An O atom (bonded to 2 Ga and 1 Zn; 3.09 Å from the defect) at interstitial H (charge -1; as H on metal; nearest metals Ga at 1.7 Å, Ga at 1.8 Å, Ga at 2.5 Å, In at 2.8 Å and Ga at 3.2 Å) in amorphous InGaZnO4 generated with a cooling rate of 270 K/ps was studied in DFT (r2SCAN) (remark: not checked against measurements; a learned potential made the glass; usually not the lowest form at this charge; includes a lasting rearrangement of the glass; without the cell's charged background, about 0.2 eV higher per unit of positive charge; with the core hole its sign may differ), where its initial-state O 1s core-level binding energy shift relative to the O average in the defect-free film equals -0.34 eV and its initial-state O 1s core-level binding energy shift relative to the same atom in the defect-free structure equals -0.11 eV.